r2SCAN-D4//PBE0-D3(BJ) predicts that the gas-phase reaction [TaH5]2 → 2 TaH5 (remark: not checked against measurements) has a dissociation enthalpy at 298 K of 298.1 kJ/mol. ωB97M-V//PBE0-D3(BJ) gives the gas-phase reaction [Mg(NMe2)2]2 → 2 Mg(NMe2)2 (remark: not checked against measurements) a dissociation enthalpy at 298 K of 251.0 kJ/mol, a Gibbs energy of reaction at 298 K and 1 bar of 196 kJ/mol, a Gibbs energy of reaction at 500 K and 1 bar of 157 kJ/mol and a Gibbs energy of reaction at 700 K and 1 bar of 119 kJ/mol.